First-principles data

Compound  Space group  Case  Functional  Result
orthorhombic Cu2RbS4V  Ama2  substitutional P impurity at the S site (next to 2 Cu and 1 V), site fraction 1/16  M08-HX  calculated gap between filled and empty levels 3.069 eV; net spin moment of the cell 1 μB
tetragonal In4Rh (001) surface  P4/mmm  slab thickness = 17.9 Å  TASK  density of states within about 0.2 eV of the Fermi level 0.420 states/eV per atom
CsY2F7  Cmmm  O substituting for F (site 2 of 3), 1 in 21  HISS  calculated gap between filled and empty levels 5.235 eV; net spin moment of the cell 1 μB; largest spin moment on one atom 0.900 μB
tetragonal CuNbRu2  P4/mmm  substitutional Au impurity at the Ru site, site fraction 1/16  r²SCAN  density of states within about 0.4 eV of the Fermi level 0.786 states/eV per atom
MgY3O  R-3m  Cd substituting for Mg, 1 in 7  r2SCAN+SOC  density of states within about 0.4 eV of the Fermi level 0.582 states/eV per atom
rhombohedral Al4CoPt2  R-3m  -  PBEsol+DMFT  largest lasting moment of a d shell in the paramagnet 0.090 μB; largest instantaneous moment of a d shell 1.356 μB; mass enhancement of the quasiparticles 1.133
SrCoNiP2  I-4m2  (100) surface, 5.7 Å film  GGA-PBEsol  surface energy 1.2 J/m²
tetragonal CoK5O2Se  P4/mmm  substitutional Sb impurity at the Se site, site fraction 1/4  r²SCAN  substitution energy 2.2 eV